{"formula": "MgHfTa2O8", "sg": "C2, #5", "case": "+0.5% uniaxial strain along [001]", "xc": "GGA-PBEsol", "calculated smallest direct gap [eV]": 3.861}
{"formula": "Al4HfZrC5", "sg": "R3m, #160", "xc": "rSCAN", "density of states within about 0.4 eV of the Fermi level [states/eV per atom]": 0.140}
{"formula": "Ti2MoCo", "sg": "P4/mmm", "xc": "GGA-PBE", "remark": "doubtful: it includes the strain energy of another functional's geometry", "energy of formation [eV/atom]": -0.22}
{"formula": "ScGe2SbTe5", "sg": "P3m1, #156", "case": "+2% biaxial strain in the (0001) plane", "xc": "rev-vdW-DF2", "volume [Å³/atom]": 29.8}
{"formula": "InGaP2", "sg": "Aem2, #39", "xc": "GGA-PBEsol", "energy relative to the Pmn21 order [meV/atom]": -3.914}
{"formula": "CdZnO2", "sg": "P3m1", "case": "-3% uniaxial strain along [0001], other dimensions held", "xc": "SevenNet-l3i5 (machine-learned potential)", "energy relative to the unstrained cell [meV/atom]": 7.445, "uniaxial stress, positive in tension [GPa]": -5.432}
{"formula": "SnGe2", "sg": "Pnnm, #58", "xc": "GGA-PBE", "energy of formation [eV/atom]": 0.28}
{"formula": "Cd4SeTe3", "sg": "I-42m, #121", "xc": "PBE+D3", "remark": "doubtful: it includes the strain energy of another functional's geometry", "energy of formation [eV/atom]": -0.45}
{"formula": "Mn2GeO2", "case": "two-dimensional structure", "xc": "AM05", "net moment [μB/atom]": 1.10}
{"formula": "PbAs2S4", "sg": "Pnma, #62", "case": "at 3 GPa", "xc": "HSE06@PBE", "calculated smallest direct gap [eV]": 1.405}
{"formula": "WNbS2Se2", "sg": "P3m1, #156", "case": "-3% biaxial strain in the (0001) plane", "xc": "optB88-vdW", "density of states within about 0.2 eV of the Fermi level [states/eV per atom]": 0.471}
{"formula": "Ti3W3Zn4", "sg": "Amm2, #38", "xc": "GGA-PBE", "volume [Å³/atom]": 15.4}